Computed values

Q: What does rMGGAC give for orthorhombic ZnAl2O4 (Cmcm, #63)?
A: The electron effective mass m* is 0.35 m₀.

Q: What does r²SCAN give for a 2D sheet of WMoS3Se?
A: The electron effective mass m* is 0.39 m₀.

Task: estimate the PBEsol result for MgWN2 (P63/mmc) (remark: doubtful).
Answer: electron effective mass m* 0.64 m₀

Q: What does r²SCAN give for tetragonal SrCu2O2 (I41/amd, #141) (uniaxial strain ε = +1.5% along [110])?
A: The electron effective mass m* is 0.35 m₀.

Q: What does LDA give for monoclinic GaAlP2 (Cm, #8)?
A: The electron effective mass m* is 0.30 m₀.

Q: What does r2SCAN+D3(BJ) give for orthorhombic F (Fmmm, #69)?
A: The electron effective mass m* is 1.49 m₀.

Q: What does PBEsol give for rhombohedral UCdO4 (+1.5% equibiaxial strain in (0001))?
A: The electron effective mass m* is 3.82 m₀.

Task: estimate the LDA result for BaNiO2 (Cmcm) (+2.4% biaxial strain in the (100) plane, other dimensions held).
Answer: electron effective mass m* 1.34 m₀

Task: estimate the r²SCAN result for wurtzite-stannite Cu2CdGeS4 (Pmn21, #31).
Answer: electron effective mass m* 0.15 m₀

Task: estimate the HSE06+D3 result for ZrSn2S4Se2 (Cm) (+1.6% uniaxial strain along [010]).
Answer: electron effective mass m* 0.68 m₀

Q: What does r²SCAN give for orthorhombic PbZrO3 (Amm2, #38) (uniaxial strain ∥ [001]: +1.5%, transverse dimensions constant)?
A: The electron effective mass m* is 0.37 m₀.

Task: estimate the BLYP result for rhombohedral Al2PbZrO6 (R3, #146).
Answer: electron effective mass m* 2.00 m₀